Formula; Symmetry; Functional; Result
Cl; Cmce; DFT-r2SCAN; electron band mass 4.06 m₀
YRhGa3Ge; I4mm; DFT-r2SCAN; "r2SCAN resistivity of a square wire of width 8 nm at room temperature, including any spin-orbit correction 37.7 μΩ·cm; Drude relaxation time at room temperature (r2SCAN, with any spin-orbit correction) 9.1 fs; Ziman resistivity ρ_e-ph at T = 77 K (r²SCAN plus SOC correction, if any) 6.28 μΩ·cm; r2SCAN plasma energy including any spin-orbit correction 4.03 eV; relative temperature coefficient of the electron-phonon resistivity, d(ln ρ)/dT, at room temperature 0.351 % per K; resistivity along the most resistive direction divided by that along the least resistive (r²SCAN, any spin-orbit correction included) 3.08"